## 2H-Ag, (0001) face, 9.6 Å film
DFT-PBE results
work function Φ: 4.45 eV
measured: Ag (phase not stated): work function 4.64 eV (one particular crystal face)

## Hf₂CN (#123), (110) face, 4.6 Å film
DFT-PBE results
work function Φ: 2.43 eV

## Nb2W3 (C2/m), (110) surface, 4.3 Å film
AM05 results
work function Φ: 3.87 eV

## MoC, slab cut parallel to the (112̄0) plane, about 7 Å thick, with Si for the outermost C
DFT-PBEsol results
work function Φ: 4.82 eV